W2MoN3 [No. 71] by DFT (LDA) → density of states within about 0.2 eV of the Fermi energy 0.563 states/eV per atom
AgCuAl [No. 156], at 9 GPa by DFT-PBEsol → density of states within about 0.2 eV of the Fermi energy 0.283 states/eV per atom, mean magnitude of the group velocity on the Fermi surface 9.259 10⁵ m/s
Ta2MoTiSi4 [No. 25] by optB88-vdW → density of states within about 0.2 eV of the Fermi energy 0.444 states/eV per atom
Li2IrIn [No. 216] by rev-vdW-DF2 → density of states within about 0.2 eV of the Fermi energy 0.322 states/eV per atom, mean magnitude of the group velocity on the Fermi surface 7.721 10⁵ m/s
ScSn3Si4 [Pm-3m] by DFT (LDA) → density of states within about 0.2 eV of the Fermi energy 0.605 states/eV per atom
ScVPSb [No. 186], at 20 GPa by SCAN (remark: doubtful) → density of states within about 0.2 eV of the Fermi energy 0.218 states/eV per atom
In2Ga2P3Sb [No. 156] by DFT-PBE (remark: doubtful) → density of states within about 0.2 eV of the Fermi energy 0.098 states/eV per atom
PbSi4C3Ge2 [No. 119], on the lattice of SnSi4C3Ge2 by DFT-PBE → density of states within about 0.2 eV of the Fermi energy 0.110 states/eV per atom
MgPb [No. 123] by r²SCAN+D3(BJ) (remark: doubtful: it relaxed to a cell whose proportions differ from the given one's by over 8%) → density of states within about 0.2 eV of the Fermi energy 0.417 states/eV per atom, mean magnitude of the group velocity on the Fermi surface 12.96 10⁵ m/s
S (sulphur) [No. 12] by DFT-PBE (remark: doubtful) → density of states within about 0.2 eV of the Fermi energy 0.393 states/eV per atom, mean magnitude of the group velocity on the Fermi surface 4.605 10⁵ m/s
CaAgScN2 [No. 160] by DFT-PBE → density of states within about 0.2 eV of the Fermi energy 0.536 states/eV per atom
VRuO3 [No. 155] by RPBE → density of states within about 0.2 eV of the Fermi energy 0.492 states/eV per atom, degree of spin polarisation around EF 89.63 %, highest spin magnetic moment among all atomic sites 1.192 Bohr magnetons
MoReS4, 2D sheet, +0.75% biaxial strain in its plane by DFT-PBE → density of states within about 0.2 eV of the Fermi energy 0.583 states/eV per atom, strain energy 0.970 meV per atom, avg. in-plane σ2D (tension > 0) 0.581 N/m
NbSi4C5 [No. 119], +1% uniaxial strain along [001] by revTPSS → density of states within about 0.2 eV of the Fermi energy 0.268 states/eV per atom
W2Ga3 [P4/m] by DFT-PBEsol → density of states within about 0.2 eV of the Fermi energy 0.480 states/eV per atom
VMoS2Se2 [P3m1] by DFT (LDA) → density of states within about 0.2 eV of the Fermi energy 0.413 states/eV per atom, degree of spin polarisation around EF -24.73 %, highest spin magnetic moment among all atomic sites 0.577 Bohr magnetons